DFT results

We ran MACE-MPA-0 (machine-learned potential) on MgBeZn2Se4 (Aem2) and found that its transverse acoustic velocity vT in polycrystalline form is 2.495 km s⁻¹ and its elastic-constant Debye temperature TD is 292.5 K. When LaPdAl (Pnma) is calculated with HSE06 hybrid DFT, the theoretical band gap is 0.0 eV. When WPt4Ni3 (I4/mmm, #139) is calculated with PET-OMat-S (machine-learned potential), the incompressibility is 230 GPa. When Y2Si2O7 (Fd-3m) is calculated with BLYP, the theoretical band gap is 4.8 eV. When Cr3Ni (Cmmm, #65) is calculated with r2SCAN meta-GGA, the mean atomic volume is 11 Å^3/atom. We ran DFT (PBEsol) on Ir3RhAl4 (P2/m, #10) and found that its E_f is -0.8 eV atom⁻¹. We ran HSE06 hybrid DFT on Ba2Pt3CuSn4 (P-4m2, #115) ([001] axis strained uniaxially by +3%) and found that its DOS within ~0.2 eV of EF is 0.426 states/eV per atom, its energy difference ΔE with respect to the unstrained lattice is 4.971 meV atom⁻¹ and its uniaxial stress (+ tensile, − compressive) is 2.275 GPa. When Cd6Zn2Se5Te3 (P3m1) (+1.5% shear strain between [0001] and [1-100]) is calculated with Stillinger-Weber (force field), the energy difference ΔE with respect to the unstrained lattice is 0.455 meV atom⁻¹ and the tangential stress is 0.343 GPa. We ran MVS on V4N (Pm-3m, #221) and found that its DOS within ~0.2 eV of EF is 1.167 states/eV per atom. When Zn2GaIn (Pmma, #51) (using the Zn2GaAl cell parameters) is calculated with HISS, the theoretical band gap is 0.0 eV. When CsSrH3 (Pm-3m, #221) is calculated with DFT (PBEsol), the E_f is -0.4 eV atom⁻¹. When CaLuSi2 (Amm2, #38) is calculated with DFT (PBEsol), the transverse acoustic velocity vT in polycrystalline form is 3.219 km s⁻¹ and the elastic-constant Debye temperature TD is 384.5 K. When Sr3Ni (P6322) is calculated with r2SCAN meta-GGA, the E_f is 0.0 eV atom⁻¹. We ran HSE06 hybrid DFT on SrZnO2 (strontium zincate) (R-3m, #166) ((10-10) biaxial strain, ε = -1%) and found that its a is 3.846 Å, its lattice constant c is 17.84 Å, its density is 4.075 g/cc, its mean NN distance is 1.941 Å, its distance from oxygen to the closest atom in its first coordination shell is 1.748 Å and its longest O–neighbour distance in the first coordination sphere is 1.748 Å. When CsKLiSb (P21/m, #11) (using the CsRbLiSb cell parameters) is calculated with HSE06 hybrid DFT, the conduction-band effective mass is 0.20 m₀. When Pt2Ag3 (I4/mmm, #139) (using the Pt2Pd3 cell parameters) is calculated with HSE06 hybrid DFT, the DOS within ~0.2 eV of EF is 0.298 states/eV per atom. We ran DFT (PBEsol) on MgHf3Ir2NiIn2 (Amm2, #38) and found that its DOS within ~0.2 eV of EF is 0.563 states/eV per atom, its Voigt–Reuss–Hill shear modulus is 58.10 GPa, its Young's modulus E in the Hill approximation is 154.4 GPa, its νH is 0.329, its longitudinal sound velocity vl (polycrystalline) is 4.200 km s⁻¹ and its transverse acoustic velocity vT in polycrystalline form is 2.121 km s⁻¹. We ran DFT-LDA on ScC3O6H3 (R3m, #160) and found that its conduction-band effective mass is 1.21 m₀. When CdZn4S2Se3 (R3m, #160) ((0001) biaxial strain, ε = +2.4%) is calculated with HSE06 hybrid DFT, the theoretical smallest valence-to-conduction band gap at the same k-point is 2.196 eV, the energy difference ΔE with respect to the unstrained lattice is 9.320 meV atom⁻¹ and the avg. in-plane stress (+ = tension) is 2.862 GPa. When Mo4Cr3WMn4Si4 (P-43m) is calculated with DFT (PBEsol), the mean atomic volume is 12 Å^3/atom. When LaAg5Se4 (C2/m) is calculated with r2SCAN meta-GGA, the distance from lanthanum to the closest atom in its first coordination shell is 3.015 Å and the longest La–neighbour distance in the first coordination sphere is 3.075 Å. When Fe9Ge (C2/m) (+1.6% uniaxial strain along [001]) is calculated with DFT (PBEsol), the longest Fe–neighbour distance in the first coordination sphere is 2.914 Å and the ⟨ε⊥⟩ is -0.316 %. We ran r2SCAN meta-GGA on MgVO3 (Cmcm, #63) and found that its magnetic moment per atom is 0.2 μB per atom. We ran GW (G₀W₀@HSE06) on CsYHgSe3 (Cmcm) (+1.5% uniaxial strain along [010]) and found that its theoretical smallest valence-to-conduction band gap at the same k-point is 2.761 eV. Measurements on unstrained CsYHgSe3 (orthorhombic, Cmcm) find an optical gap of 2.54 eV (single crystal, (001) face).